## monoclinic Co2 Mn1 Pt3 (Pm), using the MnFe$_3$Co$_2$ cell parameters
PBEsol+DMFT results
largest lasting moment of a d shell in the paramagnet: 1.116 μB
largest instantaneous moment of a d shell: 2.292 μB
mass enhancement of the quasiparticles: 1.726

## orthorhombic Ga2 Te3 (Imm2)
vdW-DF-C09 results
volume: 30.9 Å³/atom

## trigonal Ir1 Mo2 O6 (P$\bar{3}$m1)
r2SCAN+SOC results
remark: not the ground state
density of states within about 0.2 eV of the Fermi level: 0.179 states/eV per atom
largest spin moment on one atom: 1.781 μB
largest orbital moment on one atom, in size: 0.058 μB

## trigonal Be4 Cd2 Se3 Te3 (P3m1), +2.4% (0001) biaxial strain, out-of-plane dimension fixed
GGA-PBEsol results
energy relative to the unstrained cell: 9.561 meV/atom
mean in-plane stress, positive in tension: 2.745 GPa

## TiCo3Al2 (P4/mmm)
r²SCAN results
remark: doubtful
lowest optical phonon at the zone centre (negative if imaginary): 151.7 cm⁻¹

## CoPt6In (P4/mmm)
GGA-PBEsol results
remark: not the ground state
density of states within about 0.2 eV of the Fermi level: 1.159 states/eV per atom
spin polarisation near the Fermi level: -24.72 %
shear modulus (Hill average): 74.93 GPa
Young's modulus (Hill average): 203.9 GPa
elastic constant C11: 320.1 GPa
elastic constant C12: 214.8 GPa

## L21 NbCo$_2$Al, uniaxial [001] strain of -0.5%
PBEsol+DMFT results
largest lasting moment of a d shell in the paramagnet: 0.548 μB
largest instantaneous moment of a d shell: 1.706 μB
mass enhancement of the quasiparticles: 2.001

## orthorhombic CH$_4$N$_2$O (Pnma)
HSE06+D3 results
calculated band gap: 6.91 eV